Computed values

[HSE06 on r2SCAN geometries] amorphous InGaZnO4, O atom (bonded to 2 Ga and 1 Zn at 1.83 to 1.95 Å), defect-free, quenched sample 1 (remark: such values missed their lab check; a learned potential made the glass): C_Q(¹⁷O) = 5.11 MHz
[r2SCAN] amorphous gallium zinc oxide with an atomic Ga:Zn ratio of 2:1, O atom (bonded to 1 Ga and 2 Zn; 3.22 Å from the defect) at an O vacancy holding one H (charge -1; as H on metal; the missing O was bonded to 2 Ga and 1 Zn; nearest metals Ga at 1.4 Å, Zn at 1.5 Å, Ga at 2.1 Å, Zn at 3.1 Å and Ga at 3.3 Å) (remark: such values missed their lab check; a learned potential made the glass; metals trap two of the electrons, and in HSE06 such forms are almost never as stable as charge +1): C_Q(¹⁷O) = 5.34 MHz, EFG asymmetry parameter η = 0.27